Relaxed structures from a DFT study of B on C's site next to Sn on C's site in C (Fd-3m)

They can include metastable forms and reference structures, such as a clean host or a free molecule. Learned potentials proposed many of the starting structures, and made any amorphous part.

A periodic cell (BC254Sn, charge +1), relaxed in r2SCAN:
256
Lattice="-7.1201 7.1201 7.1201 7.1201 -7.1201 7.1201 7.1201 7.1201 -7.1201" pbc="T T T"
C 6.227 6.227 -6.223
C 7.111 5.34 -5.339
C 5.339 7.12 -5.335
C 6.224 4.451 -4.448
C 4.449 6.231 -4.447
C 3.56 3.56 -3.56
C 7.108 3.561 -3.559
C 5.336 5.341 -3.558
C 3.56 7.122 -3.56
C 2.673 2.671 -2.668
C 6.224 2.672 -2.669
C 4.447 4.448 -2.672
C 7.984 4.459 -2.66
C 6.222 6.235 -2.668
C 4.447 8.011 -2.671
C 3.561 1.784 -1.781
C 7.111 1.78 -1.779
C 1.787 3.559 -1.774
C 5.336 3.561 -1.779
C 3.559 5.333 -1.787
C 7.105 5.349 -1.771
C 5.334 7.122 -1.78
C 3.554 8.899 -1.787
C 10.682 1.756 -1.746
C 8.859 3.575 -1.74
C 2.675 0.895 -0.888
C 6.227 0.897 -0.893
C 9.789 0.878 -0.873
C 0.916 2.667 -0.862
C 4.449 2.672 -0.889
C 7.992 2.665 -0.873
C 2.671 4.446 -0.891
C 6.222 4.452 -0.884
C 4.444 6.216 -0.904
C 2.657 8.003 -0.909
C 1.728 8.896 -0.05
C 0.005 -0.006 0.013
C 3.562 0.013 -0.009
C 7.125 0.013 -0.005
C 10.682 -0.009 0.014
C 1.794 1.782 0.015
C 5.339 1.785 0
C 8.899 1.78 0.008
C 0.008 3.557 0.014
C 3.56 3.56 0.002
C 7.11 3.564 0.01
C 1.774 5.33 -0.003
C 5.334 5.339 0.002
C 3.55 7.089 -0.031
C 2.596 9.763 0.821
C 2.669 -0.874 0.878
C 6.24 -0.865 0.879
C 9.795 -0.889 0.896
C 0.892 0.892 0.897
C 4.45 0.897 0.889
C 8.012 0.897 0.892
C 11.57 0.888 0.898
C -0.889 2.669 0.898
C 2.675 2.67 0.898
C 6.225 2.672 0.894
C 9.788 2.672 0.896
C 0.888 4.444 0.896
C 4.447 4.448 0.892
C 8.004 4.452 0.897
C 2.657 6.211 0.883
C 6.225 6.231 0.895
C 0.864 7.999 0.879
C 4.421 7.973 0.853
C 0.873 11.57 0.878
C 3.343 8.733 1.613
C 10.681 -1.781 1.784
C 3.562 -1.746 1.756
C 7.17 -1.729 1.776
C 1.779 0.008 1.781
C 5.344 0.013 1.775
C 8.914 0.015 1.782
C -0.001 1.78 1.785
C 3.562 1.784 1.783
C 7.12 1.785 1.781
C 10.682 1.783 1.784
C -1.784 3.557 1.784
C 1.78 3.558 1.784
C 5.337 3.561 1.782
C 8.898 3.561 1.784
C -0.016 5.325 1.782
C 3.554 5.333 1.779
C 7.117 5.339 1.786
C 1.728 7.07 1.776
C 5.33 7.115 1.79
C -0.014 8.895 1.775
C 1.745 10.677 1.756
C 6.298 -2.598 2.643
C 2.596 7.941 2.643
C 9.793 -2.669 2.672
C 0.872 -0.873 2.665
C 4.451 -0.874 2.668
C 8.036 -0.863 2.667
C -0.895 0.894 2.672
C 2.668 0.895 2.672
C 6.231 0.897 2.669
C 9.795 0.898 2.67
C -2.672 2.67 2.671
C 0.888 2.67 2.673
C 4.449 2.671 2.671
C 8.008 2.672 2.671
C -0.899 4.444 2.67
C 2.668 4.446 2.672
C 6.228 4.448 2.672
C 0.861 6.203 2.667
C 4.446 6.22 2.674
C -0.899 8.008 2.669
C -2.672 9.791 2.671
C 0.873 9.788 2.668
C 7.14 -3.558 3.562
C 8.907 -1.775 3.559
C 1.739 -1.74 3.576
C 5.363 -1.746 3.557
C -0.01 0.009 3.564
C 3.558 0.011 3.561
C 7.128 0.013 3.557
C -1.783 1.782 3.561
C 1.778 1.783 3.562
C 5.336 1.784 3.558
C 8.9 1.784 3.558
C -0.003 3.559 3.56
C 3.559 3.559 3.56
C 7.117 3.56 3.559
C -1.785 5.339 3.558
C 1.774 5.332 3.559
C 5.34 5.333 3.565
C -3.561 7.122 3.559
C -0.014 7.111 3.557
C 3.557 7.099 3.562
C -1.785 8.903 3.558
C 1.745 8.876 3.557
B 3.224 -3.225 3.895
C 9.791 -0.891 4.447
C 8.008 0.895 4.445
C -0.892 2.672 4.449
C 2.672 2.672 4.448
C 6.221 2.67 4.444
C 9.788 2.671 4.446
C 0.89 4.448 4.447
C 8.01 4.446 4.449
C -2.672 4.452 4.446
C -4.448 6.229 4.449
C -0.896 6.231 4.445
C -2.671 8.018 4.444
C 6.298 -4.477 4.523
C 8.018 -2.667 4.453
C 4.507 -2.632 4.489
C 2.66 -0.865 4.46
C 6.241 -0.874 4.451
C 0.884 0.897 4.452
C 4.448 0.895 4.451
C 4.448 4.446 4.452
C 2.666 6.221 4.453
C 6.236 6.211 4.463
C 4.476 7.941 4.523
C 0.873 7.998 4.451
C 2.631 9.732 4.488
C 7.123 -1.779 5.341
C 1.77 0.014 5.349
C 5.339 0.008 5.341
C 8.895 -0.003 5.33
C -0.003 1.785 5.34
C 3.558 1.783 5.342
C 7.104 1.782 5.326
C -1.78 3.565 5.333
C 1.786 3.56 5.333
C 5.335 3.558 5.339
C 8.894 3.559 5.332
C -3.56 5.345 5.332
C 0.002 5.345 5.33
C 3.56 5.332 5.346
C 7.122 5.33 5.345
C -5.331 7.117 5.345
C -1.783 7.135 5.326
C 1.778 7.116 5.341
C 7.17 -5.344 5.391
C 5.363 -3.563 5.374
C 3.544 -1.74 5.381
C 5.343 7.07 5.391
C 4.451 -4.452 6.246
C 6.241 -2.67 6.247
C 0.882 -0.883 6.237
C 4.454 -0.873 6.247
C 8.007 -0.892 6.228
C -0.895 0.894 6.232
C 2.667 0.897 6.236
C 6.222 0.892 6.227
C -2.674 2.673 6.22
C 0.903 2.675 6.216
C 4.447 2.67 6.231
C 7.982 2.667 6.204
C 2.673 4.448 6.229
C 6.224 4.444 6.232
C -4.454 4.453 6.222
C -0.884 4.462 6.211
C -6.229 6.228 6.232
C 0.891 6.232 6.228
C -2.668 6.258 6.204
C 6.24 -6.241 6.255
C 2.66 -2.661 6.255
C 4.452 6.203 6.258
C 5.344 -5.345 7.134
C 3.558 -3.559 7.131
C 1.77 -1.771 7.135
C 5.339 -1.78 7.128
C -0.008 0.007 7.127
C 3.555 0.009 7.13
C 7.106 -0.006 7.115
C -1.79 1.789 7.115
C 1.78 1.785 7.122
C 5.334 1.78 7.12
C -3.563 3.562 7.099
C 0.03 3.569 7.089
C 3.559 3.559 7.122
C 7.106 3.557 7.111
C -5.342 5.341 7.117
C 1.789 5.345 7.117
C 5.337 5.325 7.135
C -1.777 5.391 7.07
C -2.644 4.523 7.941
C 4.447 -2.669 8.016
C 2.667 -0.885 8.017
C 6.222 -0.893 8.012
C 0.888 0.894 8.015
C 4.447 0.894 8.014
C -0.854 2.698 7.973
C 2.671 2.672 8.012
C 6.222 2.669 8.009
C 4.449 4.444 8.018
C 0.909 4.462 8.003
C -1.614 3.776 8.733
C 3.558 -1.779 8.904
C 1.78 0.002 8.906
C 5.334 0 8.901
C 0.004 1.789 8.91
C 3.558 1.782 8.902
C 1.787 3.565 8.9
C 5.335 3.557 8.903
C -4.489 4.488 9.732
C 2.672 -2.673 9.792
C 0.903 -0.904 9.796
C 4.447 -0.889 9.791
C -0.854 0.853 9.818
C 2.671 0.891 9.792
C 0.899 2.673 9.794
Sn -2.736 2.735 9.855
C 3.559 -3.56 10.679
C 1.786 -1.787 10.681
C 0.03 -0.031 10.689
C 1.787 1.779 10.685
C -1.614 1.613 10.896
C 0.908 0.883 11.583

A periodic cell (BC254Sn, net moment 1 μB), relaxed in r2SCAN:
256
Lattice="-7.1201 7.1201 7.1201 7.1201 -7.1201 7.1201 7.1201 7.1201 -7.1201" pbc="T T T"
C 6.226 6.227 -6.223
C 7.11 5.344 -5.338
C 5.337 7.121 -5.336
C 6.224 4.451 -4.448
C 4.448 6.231 -4.448
C 3.56 3.559 -3.56
C 7.11 3.562 -3.558
C 5.336 5.341 -3.559
C 3.56 7.122 -3.561
C 2.673 2.671 -2.669
C 6.224 2.672 -2.669
C 4.447 4.446 -2.673
C 7.989 4.457 -2.662
C 6.223 6.235 -2.669
C 4.447 8.011 -2.672
C 9.726 2.634 -2.606
C 3.561 1.784 -1.781
C 7.11 1.781 -1.776
C 1.786 3.558 -1.775
C 5.336 3.561 -1.779
C 3.559 5.33 -1.789
C 7.109 5.345 -1.774
C 5.335 7.119 -1.783
C 3.555 8.899 -1.787
C 10.676 1.763 -1.75
C 8.856 3.557 -1.737
C 2.675 0.895 -0.888
C 6.226 0.897 -0.893
C 9.789 0.88 -0.874
C 0.914 2.667 -0.863
C 4.448 2.672 -0.889
C 7.984 2.671 -0.865
C 2.67 4.446 -0.892
C 6.223 4.451 -0.885
C 4.444 6.211 -0.908
C 2.657 8.002 -0.91
C 0.003 -0.004 0.013
C 3.561 0.013 -0.008
C 7.124 0.012 -0.004
C 10.681 -0.008 0.013
C 1.792 1.783 0.014
C 5.337 1.784 0.001
C 8.896 1.781 0.009
C 0.007 3.558 0.013
C 3.56 3.559 0.002
C 7.105 3.561 0.014
C 1.774 5.33 -0.003
C 5.335 5.337 0
C 3.554 7.082 -0.038
C 1.73 8.898 -0.047
C 4.419 7.962 0.842
C 2.602 9.764 0.827
C 2.669 -0.874 0.88
C 6.239 -0.867 0.88
C 9.795 -0.888 0.895
C 0.892 0.893 0.897
C 4.449 0.897 0.89
C 8.012 0.897 0.893
C 11.569 0.889 0.897
C -0.89 2.67 0.897
C 2.675 2.67 0.898
C 6.222 2.673 0.897
C 9.788 2.672 0.895
C 0.887 4.444 0.895
C 4.447 4.448 0.891
C 8.004 4.451 0.897
C 2.657 6.21 0.882
C 6.227 6.229 0.893
C 0.866 8 0.88
C 0.873 11.57 0.88
C 3.354 8.718 1.598
C 3.556 -1.75 1.763
C 10.681 -1.781 1.784
C 7.167 -1.731 1.778
C 1.776 0.009 1.782
C 5.342 0.011 1.777
C 8.912 0.014 1.783
C -0.002 1.782 1.785
C 3.561 1.784 1.784
C 7.118 1.784 1.782
C 10.681 1.783 1.784
C -1.784 3.558 1.784
C 1.78 3.558 1.784
C 5.336 3.56 1.784
C 8.898 3.561 1.783
C -0.015 5.327 1.783
C 3.555 5.332 1.779
C 7.12 5.337 1.785
C 1.73 7.072 1.778
C 5.334 7.109 1.786
C -0.012 8.897 1.777
C -1.785 10.678 1.784
C 1.749 10.684 1.763
C 2.606 -2.607 2.635
C 6.293 -2.603 2.644
C 2.602 7.946 2.644
C 9.793 -2.669 2.671
C 0.864 -0.865 2.672
C 4.45 -0.877 2.67
C 8.034 -0.864 2.667
C -0.898 0.897 2.673
C 2.668 0.895 2.672
C 6.23 0.897 2.67
C 9.795 0.898 2.67
C -2.672 2.671 2.671
C 0.888 2.671 2.672
C 4.448 2.671 2.671
C 8.008 2.672 2.671
C -0.899 4.444 2.67
C 2.668 4.446 2.671
C 6.228 4.448 2.672
C 0.863 6.205 2.667
C 4.447 6.22 2.673
C -0.898 8.009 2.67
C -2.672 9.791 2.671
C 0.876 9.79 2.67
C 7.138 -3.559 3.562
C 5.356 -1.75 3.564
C 8.906 -1.775 3.559
C 1.736 -1.737 3.557
C -0.015 0.014 3.561
C 3.557 0.009 3.563
C 7.127 0.013 3.559
C -1.784 1.783 3.56
C 1.778 1.783 3.561
C 5.336 1.784 3.558
C 8.9 1.784 3.559
C -3.56 3.559 3.559
C -0.003 3.559 3.559
C 3.56 3.559 3.56
C 7.118 3.559 3.56
C -1.785 5.339 3.559
C 1.774 5.333 3.559
C 5.341 5.332 3.565
C -3.56 7.122 3.56
C -0.013 7.112 3.559
C 3.558 7.102 3.562
C -1.785 8.903 3.558
C 1.749 8.883 3.564
B 3.293 -3.294 3.826
C 9.79 -0.892 4.446
C 8.007 0.895 4.445
C -0.892 2.672 4.448
C 2.673 2.672 4.447
C 6.221 2.67 4.444
C 9.788 2.671 4.447
C 0.891 4.449 4.446
C 8.011 4.446 4.449
C -2.672 4.451 4.447
C -4.447 6.228 4.449
C -0.896 6.232 4.445
C -2.671 8.018 4.444
C 6.293 -4.476 4.518
C 8.016 -2.668 4.453
C 4.485 -2.607 4.514
C 2.662 -0.87 4.458
C 6.239 -0.874 4.45
C 0.884 0.896 4.451
C 4.447 0.895 4.452
C 4.448 4.446 4.452
C 2.667 6.223 4.453
C 6.237 6.21 4.462
C 4.475 7.946 4.518
C 0.873 8 4.45
C 7.121 -1.779 5.341
C 1.774 0.01 5.346
C 5.338 0.009 5.344
C 8.894 -0.003 5.331
C 0 1.784 5.337
C 3.558 1.783 5.341
C 7.105 1.783 5.327
C -1.78 3.564 5.333
C 1.789 3.56 5.331
C 5.335 3.558 5.34
C 8.894 3.558 5.333
C -3.559 5.345 5.333
C 0.002 5.345 5.33
C 3.561 5.333 5.345
C 7.122 5.33 5.345
C -5.331 7.117 5.345
C -1.784 7.134 5.327
C 1.778 7.118 5.341
C 7.167 -5.342 5.389
C 5.356 -3.556 5.37
C 3.562 -1.737 5.383
C 5.341 7.072 5.389
C 4.45 -4.451 6.243
C 6.239 -2.67 6.246
C 0.885 -0.886 6.235
C 8.006 -0.892 6.228
C -0.893 0.893 6.229
C 2.668 0.896 6.235
C 6.222 0.893 6.227
C -2.673 2.672 6.22
C 0.908 2.675 6.212
C 4.447 2.671 6.231
C 7.983 2.667 6.205
C 2.673 4.449 6.228
C 6.224 4.444 6.232
C -4.453 4.452 6.224
C -0.883 4.462 6.21
C -6.229 6.228 6.233
C 0.891 6.233 6.228
C -2.668 6.257 6.205
C 6.239 -6.24 6.254
C 2.662 -2.663 6.25
C 4.448 -0.865 6.255
C 4.452 6.205 6.257
C 5.342 -5.343 7.131
C 3.557 -3.558 7.13
C 1.774 -1.775 7.131
C 5.338 -1.777 7.13
C -0.005 0.004 7.124
C 3.558 0.014 7.134
C 7.107 -0.004 7.116
C -1.787 1.786 7.11
C 1.782 1.784 7.12
C 5.335 1.782 7.121
C -3.562 3.561 7.102
C 0.038 3.565 7.082
C 3.56 3.559 7.122
C 7.107 3.558 7.113
C -5.342 5.341 7.118
C 1.789 5.345 7.117
C 5.336 5.327 7.134
C -1.779 5.389 7.073
C -2.645 4.518 7.947
C 4.447 -2.669 8.015
C 2.668 -0.885 8.017
C 6.222 -0.893 8.013
C 0.89 0.893 8.013
C 4.446 0.897 8.017
C -0.843 2.7 7.963
C 2.671 2.672 8.011
C 6.222 2.67 8.01
C 4.449 4.444 8.018
C 0.909 4.462 8.002
C -1.599 3.765 8.718
C 3.558 -1.779 8.903
C 1.782 -0.001 8.905
C 5.335 0.001 8.902
C 0.01 1.786 8.906
C 3.56 1.783 8.904
C 1.787 3.564 8.899
C 2.673 -2.674 9.792
C 0.908 -0.909 9.796
C 4.447 -0.889 9.791
C -0.843 0.842 9.82
C 2.671 0.891 9.792
Sn -2.708 2.707 9.828
C 0.899 2.672 9.793
C 1.789 -1.79 10.68
C 0.038 -0.039 10.686
C 1.787 1.779 10.685
C -1.599 1.598 10.886
C 0.909 0.882 11.582

A periodic cell (BC254Sn, charge -1), relaxed in r2SCAN:
256
Lattice="-7.1201 7.1201 7.1201 7.1201 -7.1201 7.1201 7.1201 7.1201 -7.1201" pbc="T T T"
C 6.229 6.225 -6.222
C 7.113 5.343 -5.335
C 5.339 7.119 -5.336
C 6.226 4.449 -4.447
C 4.45 6.229 -4.448
C 7.111 3.562 -3.556
C 5.337 5.339 -3.559
C 3.562 7.121 -3.561
C 2.674 2.668 -2.668
C 6.226 2.67 -2.669
C 4.449 4.443 -2.675
C 7.989 4.46 -2.659
C 6.224 6.233 -2.67
C 4.449 8.009 -2.673
C 9.733 2.698 -2.613
C 3.562 1.78 -1.779
C 7.114 1.782 -1.776
C 10.674 1.77 -1.756
C 1.789 3.557 -1.774
C 5.338 3.557 -1.78
C 3.562 5.327 -1.791
C 7.109 5.344 -1.774
C 5.337 7.117 -1.785
C 3.557 8.897 -1.787
C 8.856 3.56 -1.735
C 2.676 0.89 -0.884
C 6.229 0.895 -0.893
C 9.784 0.891 -0.877
C 0.921 2.663 -0.857
C 4.45 2.669 -0.889
C 7.986 2.673 -0.865
C 2.672 4.444 -0.892
C 6.224 4.446 -0.887
C 4.446 6.206 -0.912
C 2.659 8 -0.91
C 0.004 -0.005 0.011
C 3.563 0.006 -0.002
C 7.124 0.01 -0.003
C 10.682 -0.006 0.01
C 1.797 1.782 0.019
C 5.339 1.782 0.002
C 8.893 1.781 0.011
C 0.005 3.557 0.01
C 3.562 3.557 0.003
C 7.107 3.557 0.013
C 1.776 5.329 -0.003
C 5.338 5.329 -0.005
C 3.559 7.076 -0.043
C 1.732 8.9 -0.047
C 4.422 7.953 0.834
C 2.609 9.762 0.831
C 2.67 -0.885 0.891
C 6.239 -0.87 0.881
C 9.795 -0.888 0.894
C 0.894 0.89 0.898
C 4.451 0.893 0.891
C 8.012 0.895 0.894
C 11.571 0.888 0.895
C -0.889 2.668 0.895
C 2.679 2.667 0.9
C 6.224 2.671 0.898
C 9.79 2.67 0.895
C 0.887 4.444 0.894
C 4.449 4.445 0.891
C 8.007 4.447 0.897
C 2.661 6.209 0.882
C 6.228 6.217 0.885
C 0.869 8 0.881
C 0.884 11.569 0.891
C 3.359 8.714 1.581
C 3.56 -1.763 1.781
C 10.682 -1.782 1.784
C 7.163 -1.737 1.781
C 1.776 0.006 1.785
C 5.343 0.008 1.778
C 8.912 0.012 1.783
C 0 1.78 1.784
C 3.564 1.782 1.785
C 7.119 1.781 1.783
C 10.683 1.781 1.783
C -1.782 3.556 1.783
C 1.781 3.557 1.784
C 5.338 3.557 1.784
C 8.901 3.557 1.784
C -0.013 5.327 1.783
C 3.558 5.332 1.78
C 7.125 5.331 1.783
C -1.782 7.121 1.783
C 1.736 7.076 1.781
C 5.349 7.096 1.776
C -0.009 8.897 1.778
C -1.783 10.675 1.785
C 1.762 10.68 1.781
C 6.286 -2.614 2.643
C 2.613 7.953 2.643
C 9.794 -2.67 2.671
C 2.609 -2.61 2.699
C 0.864 -0.865 2.676
C 4.449 -0.88 2.671
C 8.034 -0.867 2.667
C -0.896 0.896 2.673
C 2.67 0.893 2.673
C 6.23 0.893 2.671
C 9.796 0.895 2.67
C -2.669 2.668 2.671
C 0.89 2.669 2.672
C 4.451 2.669 2.672
C 8.01 2.669 2.672
C -0.896 4.443 2.67
C 2.669 4.445 2.671
C 6.231 4.445 2.673
C -2.67 6.229 2.672
C 0.866 6.206 2.667
C 4.451 6.22 2.673
C -0.894 8.009 2.671
C -2.67 9.788 2.672
C 0.879 9.79 2.671
C 7.143 -3.555 3.57
C 5.338 -1.765 3.56
C 8.91 -1.774 3.56
C 1.732 -1.733 3.561
C -0.014 0.013 3.56
C 3.557 0.008 3.564
C 7.123 0.005 3.558
C -1.782 1.781 3.559
C 1.78 1.782 3.561
C 5.338 1.781 3.559
C 8.9 1.78 3.559
C -3.556 3.555 3.559
C -0.001 3.557 3.559
C 3.563 3.557 3.56
C 7.12 3.557 3.56
C -1.781 5.339 3.559
C 1.773 5.329 3.56
C 5.343 5.332 3.565
C -3.558 7.119 3.56
C -0.006 7.117 3.558
C 3.554 7.096 3.57
C -1.782 8.901 3.559
C 1.764 8.901 3.56
C -3.558 10.677 3.56
C 3.359 -3.36 3.747
C 8.022 -2.664 4.449
C 9.793 -0.893 4.445
C 8.006 0.89 4.445
C -0.89 2.67 4.447
C 2.676 2.671 4.445
C 6.224 2.668 4.445
C 9.79 2.668 4.447
C -2.669 4.449 4.447
C 0.892 4.446 4.445
C -0.891 6.233 4.445
C 2.663 6.217 4.449
C -2.669 8.016 4.445
C 6.31 -4.445 4.531
C 4.422 -2.614 4.507
C 2.659 -0.87 4.461
C 6.23 -0.886 4.451
C 0.886 0.895 4.451
C 4.449 0.893 4.451
C 4.451 4.445 4.452
C 8.014 4.443 4.45
C -4.444 6.225 4.45
C 6.239 6.209 4.461
C 4.445 7.929 4.531
C 0.885 8.01 4.451
C 7.119 -1.781 5.341
C 1.775 0.01 5.346
C 5.337 0.005 5.344
C 8.895 -0.005 5.331
C 0.003 1.782 5.335
C 3.562 1.781 5.34
C 7.106 1.78 5.327
C -1.777 3.562 5.333
C 1.792 3.557 5.329
C 5.339 3.557 5.341
C 8.896 3.556 5.334
C -3.557 5.343 5.334
C 0.004 5.344 5.331
C 3.562 5.331 5.346
C 7.124 5.329 5.345
C -5.33 7.115 5.345
C -1.781 7.133 5.327
C 1.78 7.12 5.341
C 7.169 -5.332 5.391
C 5.349 -3.555 5.364
C 3.559 -1.737 5.385
C 5.331 7.07 5.391
C 4.451 -4.452 6.24
C 6.228 -2.664 6.243
C 0.886 -0.887 6.234
C 8.006 -0.894 6.228
C -0.89 0.889 6.227
C 2.673 0.895 6.233
C 6.224 0.89 6.227
C -2.671 2.67 6.22
C 0.913 2.673 6.208
C 4.45 2.669 6.231
C 7.985 2.664 6.206
C -4.45 4.449 6.225
C 2.675 4.447 6.228
C 6.229 4.443 6.236
C -0.881 4.46 6.21
C -6.227 6.226 6.235
C 0.893 6.233 6.228
C -2.665 6.255 6.206
C 6.239 -6.24 6.252
C 2.661 -2.662 6.251
C 4.446 -0.867 6.255
C 4.456 6.198 6.263
C 5.343 -5.344 7.129
C 3.558 -3.559 7.129
C 1.776 -1.777 7.131
C 5.338 -1.774 7.131
C -0.001 0 7.122
C 3.562 0.012 7.133
C 7.109 -0.005 7.117
C -1.782 1.781 7.106
C 1.79 1.781 7.115
C 5.337 1.78 7.122
C -3.561 3.56 7.104
C 0.043 3.56 7.077
C 3.562 3.557 7.123
C 7.113 3.556 7.118
C -5.339 5.338 7.123
C 1.79 5.344 7.117
C 5.338 5.322 7.139
C -1.781 5.387 7.074
C 4.449 -2.67 8.016
C 2.672 -0.888 8.017
C 6.224 -0.893 8.014
C 0.902 0.891 8.005
C 4.449 0.895 8.018
C -0.834 2.698 7.954
C 2.674 2.67 8.011
C 6.226 2.668 8.011
C 4.452 4.44 8.02
C -2.642 4.51 7.951
C 0.91 4.458 8.002
C -1.595 3.76 8.701
C 3.562 -1.782 8.904
C 1.789 -0.006 8.903
C 0.023 1.77 8.896
C 3.562 1.781 8.904
C 1.788 3.561 8.9
C 2.679 -2.68 9.793
C 0.921 -0.922 9.797
C -0.81 0.809 9.786
C 2.674 0.888 9.793
Sn -2.648 2.647 9.813
C 0.899 2.668 9.793
C 1.797 -1.798 10.679
C 0.049 -0.05 10.673
C 1.787 1.776 10.685
B -1.563 1.562 10.898
C 0.91 0.88 11.581
